First-principles data

Crystal & Symmetry & Method & Result \\
\hline
hexagonal Dy$_{3}$FeGaS$_{7}$ & P6$_{3}$, #173 & r2SCAN shifted to the HSE06 gap & index of refraction at 589 nm for light polarized perpendicular to the c-axis 2.51; refractive index along the c axis at 589 nm 2.57 \\
orthorhombic AgAuF$_{3}$ & Pmmn, #59 & r2SCAN shifted to the HSE06 gap & index of refraction at 589 nm 6.39 \\
monoclinic RbAuBr$_{3}$ & C2/m, #12 & r2SCAN+rVV10 shifted to the HSE06 gap & index of refraction at 589 nm 1.81 \\
AgMgPdF6 & C2/c & r2SCAN shifted to the HSE06 gap & RI at 589 nm (along b) 1.07; n(589 nm) at 30° from c 1.20; real part of the refractive index at 589 nm with the electric field 30° off the a axis 2.05 \\
monoclinic AgS$_{2}$ & C2/m, #12 & r2SCAN+rVV10 shifted to the HSE06 gap & index of refraction at 589 nm 2.76 \\
K$_{4}$La$_{3}$Te$_{8}$U & R-3m, rhombohedral & r2SCAN+rVV10 shifted to the HSE06 gap & index of refraction at 589 nm for light polarized perpendicular to the c-axis 2.44; refractive index along the c axis at 589 nm 2.35 \\
YAg7F12 & P-1 & r2SCAN shifted to the HSE06 gap & index of refraction at 45° to the b-axis for a wavelength of 589 nm 1.73; real part of the refractive index at 589 nm with the electric field 8° off the a axis 1.80; n(589 nm) at 45° from c 2.83 \\
(C4N2S6F4)(AsF6)2 & P-1 & r2SCAN+rVV10 shifted to the HSE06 gap & index of refraction at 589 nm 1.31 \\
Br$_{4}$Cs$_{2}$I$_{2}$Pd & I4/mmm, tetragonal & r2SCAN+rVV10 shifted to the HSE06 gap & index of refraction at 589 nm 2.31 \\
hexagonal Zr$_{2}$Br$_{3}$Cl$_{3}$ & P-62m, #189 & r2SCAN+rVV10 shifted to the HSE06 gap & index of refraction at 589 nm 1.61 \\
rhombohedral Sr$_{3}$CdRhO$_{6}$ & R-3c, #167 & r2SCAN shifted to the HSE06 gap & index of refraction at 589 nm 0.93 \\
ThCr2Si2-type RbCo$_{2}$Se$_{2}$ & - & r2SCAN shifted to the HSE06 gap & index of refraction at 589 nm for light polarized perpendicular to the c-axis 4.16; refractive index along the c axis at 589 nm 2.66 \\
triclinic FrCuMnF$_{6}$ & P-1, #2 & r2SCAN+U shifted to the HSE06 gap & index of refraction at 56° to the b-axis for a wavelength of 589 nm 1.62; n(589 nm) at 24° from c 1.63; real part of the refractive index at 589 nm with the electric field 21° off the a axis 1.66 \\
monoclinic Na$_{3}$MgIr$_{2}$O$_{6}$ & C2/m, #12 & r2SCAN shifted to the HSE06 gap & index of refraction at 589 nm 2.27 \\
C30H38N6O2 & P-1 & r2SCAN+rVV10 shifted to the HSE06 gap & index of refraction at 589 nm 1.24 \\
orthorhombic Cs$_{2}$As$_{3}$ & Fmmm, #69 & r2SCAN+rVV10 shifted to the HSE06 gap & index of refraction at 589 nm 1.60 \\
Ca$_{3}$N$_{4}$Pu & C2/m, monoclinic & r2SCAN shifted to the HSE06 gap & refractive index along the c axis at 589 nm 2.69; refractive index n at 589 nm for polarisation normal to (100) 2.94; RI at 589 nm (along b) 3.15 \\
triclinic MgMnV(PO$_{4}$)$_{2}$F$_{2}$ & P-1, #2 & r2SCAN+U shifted to the HSE06 gap & index of refraction at 589 nm 1.32 \\
monoclinic Sr$_{3}$BiMn$_{2}$Ti$_{2}$O$_{12}$ & C2/m, #12 & r2SCAN+U shifted to the HSE06 gap & index of refraction at 589 nm 2.85 \\
tetragonal Cs$_{2}$AgF$_{6}$ & I4/mmm, #139 & r2SCAN shifted to the HSE06 gap & index of refraction at 589 nm for light polarized perpendicular to the c-axis 1.72; refractive index along the c axis at 589 nm 1.81 \\
CaMo2O2(PO4)2 & C2/c & r2SCAN+U shifted to the HSE06 gap & index of refraction at 589 nm 1.76 \\
monoclinic SrYMnSe$_{4}$ & P2$_{1}$/m, #11 & r2SCAN+rVV10 shifted to the HSE06 gap & index of refraction at 589 nm 2.33 \\
orthorhombic Ba$_{5}$NbN$_{4}$F$_{2}$ & Amm2, #38 & r2SCAN shifted to the HSE06 gap & RI at 589 nm (along a) 2.36; RI at 589 nm (along b) 2.33; refractive index along the c axis at 589 nm 1.98 \\
rhombohedral Cs$_{4}$PtP$_{2}$ & R-3m, #166 & r2SCAN+rVV10 shifted to the HSE06 gap & index of refraction at 589 nm 2.96 \\